1. BaAl4 [I4/mmm, No. 139], point defect In(Al) (5-fold site), doped at 1 in 20, biaxially strained by -1.5% in the (001) plane: GGA-PBEsol ΔE_sub -0.06 eV
2. Ca3YAu4 [Im-3m], Mg substituting for Ca, 1 in 12: AM05 (remark: doubtful: it includes the strain energy of another functional's geometry) ΔE_sub 0.50 eV
3. B11 TiAu [P4/nmm, No. 129], point defect Sc(Au), substitution level 1/16: r²SCAN ΔE_sub 1.07 eV
4. Nb3Au [P4/mmm, No. 123], point defect Ag(Au), substitution level 1/8: r2SCAN+SOC (remark: doubtful: it includes the strain energy of another functional's geometry) ΔE_sub 1.07 eV
5. TaWSSe3 [P-3m1, No. 164], point defect I(Se) (site 2 of 3), substitution level 1/18: HSE06+D3(BJ) ΔE_sub 0.08 eV
6. ZrCuSiAs-type LaZnAsO [P4/nmm, No. 129], point defect Hg(Zn), substitution level 1/8: PET-OMat-S (machine-learned potential) ΔE_sub 1.10 eV
7. CuBC4N4 [P-43m], Mn substituting for Cu, 1 in 4: r²SCAN (remark: doubtful: the run may have ended in a false, metastable or unconverged electronic or spin state) ΔE_sub 0.01 eV
8. β-Mn-type Mo3Al2C, point defect Zr(Mo), substitution level 1/12: r²SCAN ΔE_sub -1.01 eV
9. BiIn3Se6 [P21/m, No. 11], point defect Pb(Bi), substitution level 1/4: rVV10 ΔE_sub 0.42 eV
10. MgHg4Te5 [Cm], Bi substituting for Te (site 5 of 5), 1 in 15: GGA-PBEsol ΔE_sub 1.35 eV
11. TiVMo2N4 [P3m1, No. 156], point defect Sn(V), substitution level 1/4: DFT-LDA (remark: doubtful: it includes the strain energy of another functional's geometry) ΔE_sub 5.75 eV
12. MgY2Zn3 [P-3m1, No. 164], point defect La(Y) (site 3 of 3), substitution level 1/12: GGA-PBEsol ΔE_sub 0.25 eV
13. Co3Si [P63/mmc], As substituting for Si, 1 in 6: r2SCAN+rVV10 (remark: doubtful: the cells may be in different spin or electronic states, so their differences needn't come from the stated change) ΔE_sub 1.27 eV
14. γ-Sr2GeSe4, point defect Cl(Se) (3-fold site), substitution level 1/16: GGA-PBEsol ΔE_sub -0.25 eV
15. Zr3TiSb2As2 [P3m1, No. 156], point defect Hf(Zr) (site 2 of 3), substitution level 1/12: MS-PBEl ΔE_sub 0.43 eV
16. FePt3 [P4/mmm, No. 123], point defect Zn(Pt) (site 2 of 2), substitution level 1/24: r²SCAN ΔE_sub -0.59 eV
17. Sc4RhPd2In [R-3m, No. 166], point defect Zn(Pd), substitution level 1/8: r²SCAN ΔE_sub 0.96 eV
18. SnGa4S7 [Pc, No. 7], point defect P(S) (site 4 of 7), substitution level 1/14: GGA-PBEsol ΔE_sub 1.93 eV
19. Mg14ZrAl [Amm2, No. 38], point defect Pb(Mg) (site 5 of 7), substitution level 1/28: DFT-LDA (remark: doubtful: it includes the strain energy of another functional's geometry) ΔE_sub -0.21 eV
20. VIr4Ga3 [C2/m, No. 12], point defect Hg(Ga) (next to 8 Ir and 4 V), substitution level 1/12: GGA-PBEsol (remark: doubtful: it relaxed to a cell whose proportions differ from the given one's by over 8%) ΔE_sub 2.15 eV
21. tin(II) oxalate [C2/c, No. 15], point defect Si(C), substitution level 1/12: DFT-LDA (remark: doubtful: it includes the strain energy of another functional's geometry) ΔE_sub -1.72 eV
22. Y2Cu6Al [P-3m1, No. 164], point defect Sc(Y), substitution level 1/6: SevenNet-0 (machine-learned potential) ΔE_sub 0.01 eV
23. Ti3Se4 [P63/m], Zr substituting for Ti, 1 in 12: PET-MAD-S 1.6 (machine-learned potential) ΔE_sub -0.36 eV
24. Bi3InSe6 [Cm, No. 8], point defect Ti(Bi) (site 2 of 3), substitution level 1/9: HSE06+D3(BJ) (remark: doubtful: it includes the strain energy of another functional's geometry) ΔE_sub -2.05 eV
25. zinc peroxide [Pa-3, No. 205], point defect In(Zn), substitution level 1/16: r2SCAN+D4 ΔE_sub -0.10 eV
26. Y4Zr3O12 [P-1], S substituting for O (site 1 of 6), 1 in 24: mBEEF (remark: doubtful: it includes the strain energy of another functional's geometry) ΔE_sub 3.80 eV
27. IrRhNi2 [I-4m2, No. 119], point defect Au(Rh), substitution level 1/9: PET-OMAD-S (machine-learned potential) ΔE_sub 1.02 eV
28. HfZr3S4Se4 [P3, No. 143], point defect As(S) (next to 1 Hf and 2 Zr), substitution level 1/12: rVV10 ΔE_sub 2.57 eV
29. ZrTiGe [I4/mmm], Hf substituting for Ti, 1 in 10: rev-vdW-DF2 (remark: doubtful: it includes the strain energy of another functional's geometry) ΔE_sub 0.29 eV
30. MgAuAg3 [C2/c], Al substituting for Mg, 1 in 6: r²SCAN ΔE_sub 0.55 eV
31. RhAgTe4 [P2/m, No. 10], point defect Sb(Ag), substitution level 1/4: PET-OMAD-S (machine-learned potential) ΔE_sub -0.20 eV
32. HfPdAgAl [F-43m, No. 216], point defect Ge(Al), substitution level 1/8: r2SCAN+SOC (remark: doubtful: it includes the strain energy of another functional's geometry) ΔE_sub 0.80 eV